Calculated properties

- In₄Sn (space group #12): r2SCAN ρλ figure of merit along the worst transport axis 9.26 ×10⁻¹⁶ Ω m²
- AgAlGeSe₄ (space group #82): r2SCAN+rVV10 modulus of elasticity in shear 19.1 GPa, Young modulus 49.3 GPa, Poisson coefficient 0.29, mass per unit volume 5.00 g cm⁻³, bulk modulus −V(∂P/∂V) 39.4 GPa, universal anisotropy index A^U 1.2
- ZnCrN₂ (space group #122): r2SCAN formation energy from the elements -0.41 eV/atom
- Ti3V3Au2 (space group R32): r2SCAN Ti 3d PDOS per atom integrated over occupied states 3.0, barycentre of the filled part of the Ti 3d band referenced to the Fermi energy -1.70 eV, V 3d PDOS per atom integrated over occupied states 4.0, barycentre of the filled part of the V 3d band referenced to the Fermi energy -1.51 eV, Au 5d PDOS per atom integrated over occupied states 9.4, barycentre of the filled part of the Au 5d band referenced to the Fermi energy -5.82 eV
- Ir₄PtIn₅ (space group #123): r2SCAN stiffness coefficient c11 290 GPa, stiffness coefficient c12 119 GPa, stiffness coefficient c13 164 GPa, stiffness coefficient c33 242 GPa, stiffness coefficient c44 73.4 GPa, stiffness coefficient c66 70.6 GPa
- Ba2BeSb2 (space group Ibam): r2SCAN+rVV10 absolute value of eQV_zz/h at the beryllium nucleus 0.058 MHz, Be NQR frequency ν_NQR (highest line) 0.029 MHz, electric field gradient Vzz at Sb -11.0 ×10²¹ V/m², antimony electric field gradient (EFG) asymmetry parameter 0.18, absolute value of eQV_zz/h at the antimony nucleus 144 MHz, Sb NQR frequency ν_NQR (highest line) 43.0 MHz
- KGaI2 (space group Cm): r2SCAN+rVV10 shifted to the HSE06 gap calculated offset of the absorption onset above the band gap 0.07 eV, direct absorption onset at α = 10 μm⁻¹ 3.19 eV, direct optical absorption coefficient α at λ = 589 nm 0.00 per μm, ideal solar conversion efficiency of a 0.5 micron thick PV cell without phonon-assisted absorption 10.2 %
- Cs₂RbCd₂Br₇ (space group #139): r2SCAN+rVV10 effective mass of electrons in the (001) plane 0.29 m₀, electron mass parallel to the c-axis 1.6 m₀
- HfZrAs₂S₂ (space group #44): r2SCAN free-carrier plasma frequency 1.84 eV, RMS Fermi velocity 3.65 ×10⁵ m/s, resistivity–mean free path product (ρλ) 59.9 ×10⁻¹⁶ Ω m², ħω_p,min 0.87 eV, max. plasma freq. 2.88 eV, resistivity–mean free path product along the best axis 26.1 ×10⁻¹⁶ Ω m²
- CsYCuBr₆ (space group #1): HSE06 calculated E_gap 1.93 eV
- CaC2-type LuC₂: r2SCAN incompressibility 132 GPa
- BaMnF₄ (space group #141): r2SCAN+U shifted to the HSE06 gap no(589 nm) 1.43, n (E ∥ c, λ = 589 nm) 1.46; vs observed: BaMnF4 (Cmc21): refractive index = 1.502 (middle principal value), refractive index = 1.48 (at 589 nm, least principal value)
- Y₂MgSn₂ (space group #71): r2SCAN average interband ε₂ between 800 and 2500 nm 16
- ZrMnRhIr (space group #216): r2SCAN net magnetization 1.25 μB per atom
- La₈Co₂In₃ (space group #31): r2SCAN La 5d PDOS per atom integrated over occupied states 2.3, barycentre of the filled part of the La 5d band referenced to the Fermi energy -1.45 eV, La 4f PDOS per atom integrated over occupied states 0.2, barycentre of the filled part of the La 4f band referenced to the Fermi energy -1.09 eV, Co 3d PDOS per atom integrated over occupied states 7.8, barycentre of the filled part of the Co 3d band referenced to the Fermi energy -1.83 eV
- Y₄CuGa₃ (space group #123): r2SCAN Y–Cu nearest-neighbor distance 3.06 Å, Y–Ga nearest-neighbor distance 3.06 Å
- TiRh₃ (space group #194): r2SCAN electric field gradient Vzz at Ti -0.44 ×10²¹ V/m², titanium electric field gradient (EFG) asymmetry parameter 0.00, absolute value of eQV_zz/h at the titanium nucleus 2.61 MHz, Ti NQR frequency ν_NQR (highest line) 0.560 MHz, electric field gradient Vzz at Rh -2.34 ×10²¹ V/m², rhodium electric field gradient (EFG) asymmetry parameter 0.06
- GaSnF4 (space group C2/m): r2SCAN valence-band separation Ev1 − Ev2 0.20 eV
- ScPd₆Tl (space group #123): r2SCAN λ_dip (reflectance) 500 nm, minimum reflectance of the dip 56 %
- BiBO₃ (space group #33): r2SCAN shifted to the HSE06 gap real part of the refractive index for E ∥ a at 589 nm 2.09, refractive index for 589 nm light polarised parallel to the b-axis 2.16, n (E ∥ c, λ = 589 nm) 2.18
- Sc₄Pt₃Ge (space group #166): r2SCAN hyperbolic spectral bandwidth Δ(ħω) 0.00 eV, average interband ε₂ between 800 and 2500 nm 29
- C₁₀H₁₂N₆O₂ (space group #14): r2SCAN+rVV10 mean atomic volume 8.9 Å3/atom
- C₂H₇NO₃S (space group #14): r2SCAN+rVV10 K/G 2.27, longitudinal speed of sound 4.49 km s⁻¹, transverse speed of sound 2.36 km s⁻¹, Debye velocity 2.64 km s⁻¹, Debye temperature 391 K, κ_min 1.3 W/(m·K)
- IrPdAl₄ (space group #12): r2SCAN PDOS(EF) of iridium 5d orbitals per eV per atom of Ir 0.29, PDOS(EF) of palladium 4d orbitals per eV per atom of Pd 0.13, PDOS(EF) of aluminum 3p orbitals per eV per atom of Al 0.13
- FePtGaO₆ (space group #163): r2SCAN+U in-plane (ab) hole effective mass 1.9 m₀, m*h,∥c 2.4 m₀
- NaTlTeF₆ (space group #163): r2SCAN formation energy from the elements -2.29 eV/atom
- La₆MgIn₅ (space group #65): r2SCAN DOS at EF 0.62 per eV per atom
- SrAg₂Se₂ (space group #164): r2SCAN+rVV10 modulus of elasticity in shear 18.7 GPa, Young modulus 50.4 GPa, Poisson coefficient 0.35, mass per unit volume 6.29 g cm⁻³, bulk modulus −V(∂P/∂V) 56.0 GPa, universal anisotropy index A^U 0.52
- SmIrIn2 (space group Cmcm): r2SCAN reflectivity at 450 nm 53 %, reflectivity at 550 nm 51 %, reflectivity at 633 nm 52 %, reflectivity at 650 nm 52 %
- Cs₂NaNdI₆ (space group #225): r2SCAN+rVV10 shifted to the HSE06 gap direct absorption onset at α = 10 μm⁻¹ 4.37 eV, direct optical absorption coefficient α at λ = 589 nm 0.00 per μm, ideal solar conversion efficiency of a 0.5 micron thick PV cell without phonon-assisted absorption 0.0 %
- Ta₂AuZn (space group #99): r2SCAN PDOS(EF) of tantalum 5d orbitals per eV per atom of Ta 0.81, PDOS(EF) of gold 5d orbitals per eV per atom of Au 0.11, PDOS(EF) of zinc 3d orbitals per eV per atom of Zn 0.013
- SrZrO3 (space group C2/m): r2SCAN valence-band separation Ev1 − Ev2 0.30 eV